Simulation summary

In experiments on Zn2TiO4 (cubic inverse spinel, Fd-3m), the optical gap is 3.44 eV (direct Tauc plot, phase assigned within multiphase powder, diffuse reflectance Tauc plot). With HSE06, we obtain for ordered inverse spinel dizinc titanate a calculated minimum direct energy gap of 4.17 eV.

With r2SCAN, we obtain for cubic Laves phase ZrIr2 a compression modulus of 266 GPa.

Calculations on the (001) surface plane of Sc5Cu4Ag [P4/mmm] with r2SCAN+rVV10 yield a surface formation energy of 1.54 J/m2.

Calculations on the (013) surface of Cs3NaTe4 [Immm] with r2SCAN+rVV10 yield a surface formation energy of 0.29 J/m2.